Calculated properties

SiSeS [P2/m, monoclinic]
functional: HSE06+D3
highest zone-centre vibration of the computed cell: 544.2 cm⁻¹
energy of mixing from SiS2 and SiSe2 in the P-3m1 structure: 16.12 meV/atom

FrKBr2 [R-3m]
functional: DFT-r2SCAN
highest zone-centre vibration of the computed cell: 116.7 cm⁻¹

ScAuGe [F-43m, cubic]
functional: DFT-r2SCAN
highest zone-centre vibration of the computed cell: 250.2 cm⁻¹

wurtzite MgSe [P63mc, hexagonal]
functional: DFT-r2SCAN
highest zone-centre vibration of the computed cell: 295.8 cm⁻¹

CsKCd2As2 [C2/m, monoclinic]
functional: DFT-PBEsol
highest zone-centre vibration of the computed cell: 202.8 cm⁻¹

ordered MgTe0.5S0.5 [Cm, monoclinic]
functional: AM05
highest zone-centre vibration of the computed cell: 325.5 cm⁻¹
energy of mixing from MgTe and MgS in the P63mc structure: 50.44 meV/atom

InGaAlSb3 [Cc, monoclinic]
functional: DFT-HSE06
highest zone-centre vibration of the computed cell: 314.9 cm⁻¹

NaAgNb6O16 [C2, monoclinic]
functional: DFT-r2SCAN
highest zone-centre vibration of the computed cell: 891.9 cm⁻¹
energy of mixing from AgNb3O8 and NaNb3O8 in the C2/c structure: 0.774 meV/atom

Ca2Ru2GaSi [P4mm]
functional: PET-MAD-S 1.6 (machine-learned potential)
highest zone-centre vibration of the computed cell: 368.9 cm⁻¹

Ca3SrNb2O9 [P-3m1, trigonal]
functional: MACE-MPA-0 (machine-learned potential)
highest zone-centre vibration of the computed cell: 853.3 cm⁻¹

FrRbCu2Te2 [C2/m, monoclinic]
functional: PET-MAD-S 1.6 (machine-learned potential)
highest zone-centre vibration of the computed cell: 176.4 cm⁻¹

rock-salt VC
functional: DFT-r2SCAN
highest zone-centre vibration of the computed cell: 649.5 cm⁻¹
Poisson's ratio (Hill average): 0.209
longitudinal speed of sound in a polycrystal: 10.38 km/s
transverse speed of sound in a polycrystal: 6.299 km/s
elastic Debye temperature: 999.0 K
experiment: Poisson's ratio = 0.22 (cubic)

Rb2InBiBrCl5 [P1, triclinic]
functional: CAM-B3LYP
highest zone-centre vibration of the computed cell: 239.9 cm⁻¹
energy of mixing from Rb2InBiCl6 and Rb2InBiBr6 in the R3 structure: -0.642 meV/atom

AuF3 [R-3m, rhombohedral]
functional: PET-OMAD-S (machine-learned potential)
highest zone-centre vibration of the computed cell: 513.5 cm⁻¹

RbKPdBrCl3 [Pm, monoclinic]
functional: DFT-HSE06
highest zone-centre vibration of the computed cell: 324.1 cm⁻¹
energy of mixing from RbKPdBr4 and RbKPdCl4 in the Pmmm structure: 1.135 meV/atom

Ca4ScGa5O13 [I-4, tetragonal]
functional: DFT-PBEsol
highest zone-centre vibration of the computed cell: 738.0 cm⁻¹
Poisson's ratio (Hill average): 0.339